{"formula": "RuIr3O8", "sg": "Cmmm", "case": "oxygen-site fluorine (F_{O}) (site 1 of 3), doped with 12.5% fluorine", "xc": "PBEsol", "a-axis lattice constant [Å]": 6.459, "b [Å]": 6.328, "unit-cell edge length c [Å]": 6.317, "⟨d⟩ from the doped site to its 3 NNs [Å]": 2.083, "ΔV_atom/V_atom [%]": 2.198}
{"formula": "Sn2Si4CGe5", "sg": "P1", "case": "neutral Ge vacancy (site 2 of 5), 24-atom cell, from the pure elements", "xc": "LDA", "remark": "doubtful: it includes the strain energy of another functional's geometry", "E_f [eV]": 1.6}
{"formula": "PtNiCu2", "sg": "C2/m", "xc": "PBEsol", "a-axis lattice constant [Å]": 8.535, "b [Å]": 2.631, "unit-cell edge length c [Å]": 4.400, "density [g cm⁻³]": 13.06, "average nearest-neighbour interatomic distance [Å]": 2.521, "lattice parameter β (conventional cell) [°]": 101.4}
{"formula": "MgO", "sg": "Fm-3m", "case": "(001) surface, 16.8 Å film", "xc": "HSE06", "theoretical energy gap [eV]": 5.0, "measured": "bulk MgO (rock-salt, Fm-3m): band gap = 7.8 eV (approximate)"}
{"formula": "GeIn2Te4", "sg": "R-3m", "case": "sheet, 2 layers", "xc": "rev-vdW-DF2", "N(E) within ~0.2 eV of EF [states/eV per atom]": 0.265}
{"formula": "B2CSe", "sg": "R3m", "case": "sheet, 2 layers", "xc": "rev-vdW-DF2", "average nearest-neighbour interatomic distance [Å]": 1.745, "separation of the outermost nuclei along the surface normal [Å]": 8.750, "average interlayer spacing [Å]": 5.931}
{"formula": "Ru2CoCuAl8", "sg": "P4/mmm", "xc": "WC", "E_form [eV atom⁻¹]": -0.4}
{"formula": "CsCl-type VMn(110)", "case": "9.9 Å thin film", "xc": "PBE", "remark": "doubtful", "WF [eV]": 4.5}
{"formula": "NbW2ReS8", "sg": "Pmm2", "xc": "r²SCAN+D3(BJ)", "N(E) within ~0.4 eV of EF [states/eV per atom]": 0.332}
{"formula": "Sn3GeS4Se4", "sg": "P3m1", "case": "two-dimensional structure, 1 layer thick", "xc": "LDA", "average electron effective mass [m_e]": 0.37}
{"formula": "Fe2TeSe3", "sg": "Pm", "xc": "PBEsol", "E_form [eV atom⁻¹]": -0.4}
{"formula": "corundum-type In2O3", "sg": "R-3c", "case": "(0001) surface, 9.8 Å film", "xc": "rev-vdW-DF2", "ionization potential [eV]": 6.7, "measured": "In2O3 (Ia-3): ionisation energy = 8.15 eV"}
{"formula": "smithsonite (ZnCO3)", "sg": "R-3c", "case": "Na substituting for Zn, 1 in 8", "xc": "PBE+D3", "remark": "doubtful: the moment doesn't fit the electron count, so bands are partly filled on this k-mesh", "theoretical maximum bandgap in the neighbourhood of the Fermi energy [eV]": 3.748, "theoretical HOMO-LUMO gap [eV]": 0.000}
{"formula": "GaAlS3", "sg": "P-1", "case": "neutral gallium vacancy defect (Vac_{Ga}), 30-atom supercell", "xc": "PBE+D4", "cell spin magnetic moment [μB]": 1, "largest atomic spin magnetic moment [μB]": 0.510}
{"formula": "ScInAl2O6", "sg": "R3", "xc": "MACE-MPA-0 (machine-learned potential)", "compression modulus [GPa]": 170}
{"formula": "TbVO4", "sg": "I4_1/amd", "xc": "HSE06", "theoretical energy gap [eV]": 3.5}